Crystal, Theory, Result
"Sn-for-Si substitution at plane 3, site 1 (4-fold coordinated by Si) in wide sample 7 of the a-Ti0.50Si0.50-on-Si contact", r2SCAN, "volume added by the dopant 5.36 Å³; energy left once the dopant is taken out 0.0026 eV; volume change left once the dopant is taken out, in size 0.33 Å³"
"sample 21 of the a-Ti0.50(Si,Ge)0.50/Si0.5Ge0.5 contact stack with Sb-for-Si substitution at film site 5 (next to 7 Ti and 1 Ge)", r2SCAN, "volume added by the dopant 10.3 Å³; energy left once the dopant is taken out 0.00051 eV; volume change left once the dopant is taken out, in size 0.040 Å³"
O/Pt(111) (ε = -2.5%), "BEEF-vdW (Quantum ESPRESSO, free layers: 2, k points: 12, layers: 4)", O adsorption energy at 1/4 ML -0.752 eV; O adsorption energy from 1/4 to 1/2 ML -0.294 eV; O adsorption energy from 1/2 to 1 ML 1.15 eV; upright O vibration at 1/4 ML 459 cm⁻¹
"O2 on Rh(111), with oxygen at 1/2 ML", BEEF-vdW (Quantum ESPRESSO), O2 dissociation barrier 0.32 eV; O2 dissociative adsorption energy -1.31 eV; work function before O2 arrives 6.55 eV
"S substituted for Ge in an amorphous Ti0.50(Si,Ge)0.50 contact layer on Si0.5Ge0.5 (wide sample 3, site 8, 4 Ti and 2 Ge neighbors)", a tunnelling model on HSE06 + spin-orbit coupling, log10 of the contact resistivity in Ω cm² -8.81
Σ13(510) grain boundary in Mo with C in hole 1 and C in hole 2 and C in hole 3, PET-MAD (a learned potential), segregation energy per defect -1.45 eV; boundary energy -1.07 J/m²; excess volume 0.497 Å
oxygen on -0.5%-strained Al_ML/Ag/Pt(111), "r2SCAN (our DFT code, free layers: 2, k points: 12, layers: 4, spin orbit: False)", O adsorption energy at 1/4 ML -4.35 eV; O adsorption energy from 1/4 to 1/2 ML -4.83 eV
a Σ5(310) grain boundary in W with Si for its tight atom, "LDA (SIESTA, unrelaxed, basis: double-ζ polarised, transmission mesh ang: 120)", specific resistance 1.992 fΩ m²
"C-doped Ru (10-12) grain boundary (dopant at interstitial position 1, large-volume Ru site vacant, cell enlarged 2-fold)", "LDA (SIESTA, unrelaxed, basis: double-ζ polarised)", specific resistance 0.6221 fΩ m²
Σ11(113) grain boundary in Cu with substitutional O at the loose site in a 2-fold supercell, PET-MAD (a learned potential), segregation energy per defect -0.17 eV; boundary energy 0.218 J/m²; excess volume 0.866 Å
arsenic replacing silicon at site 4 (surrounded by 1 Ti and 4 Si) in atomic plane 2 of sample 15 of an amorphous Ti0.50Si0.50 contact on silicon, HSE06 + spin-orbit coupling, segregation energy from the bulk -0.57 eV; shift of the electron barrier -0.318 eV
Σ = 19 (331) iridium grain boundary with a substitutional sulfur solute on the compact site, PET-MAD (a learned potential), segregation energy per defect -2.65 eV; excess volume 0.981 Å